DFT results

Zr6MnSn2 intermetallic [P-62m], neutral Zr antisite on the Sn site, 27-atom host supercell, chemical potentials taken from the elemental phases | DFT (r2SCAN) | E_form 1.93 eV
La3Ir4P4 [Immm], neutral La vacancy (14-fold site), 33-atom cell, from the pure elements | MACE-MPA-0 (machine-learned potential) | E_form 4.29 eV
Y2NiSi3 [P6/mmm], neutral Ni-on-Si antisite, 24-atom cell, from the pure elements | DFT (r2SCAN) | E_form 1.13 eV
CN2NbTi2 [I4/mmm], neutral vacant Ti site, 30-atom host supercell, chemical potentials taken from the elemental phases | hybrid DFT (HSE06) (remark: doubtful: it includes the strain energy of another functional's geometry) | E_form 3.24 eV
Ti6NbMoC4 (titanium niobium molybdenum carbide) [R3m], neutral vacant Ti site (site 1 of 2), 24-atom host supercell, chemical potentials taken from the elemental phases | hybrid DFT (HSE06) (remark: doubtful: it includes the strain energy of another functional's geometry) | E_form 4.28 eV
CuGa4AlTe8 (copper gallium aluminum telluride) [P-42m], neutral Te interstitial, 28-atom host supercell, chemical potentials taken from the elemental phases | DFT-PBEsol | E_form 2.11 eV
BaAg3In4 [P4/mmm], neutral In vacancy, 32-atom cell, from the pure elements | r2SCAN+SOC (remark: doubtful: it includes the strain energy of another functional's geometry) | E_form 1.15 eV
Ge4Si5Sn [C2], neutral vacant Sn site, 40-atom host supercell, chemical potentials taken from the elemental phases | PET-OMat-S (machine-learned potential) | E_form 2.90 eV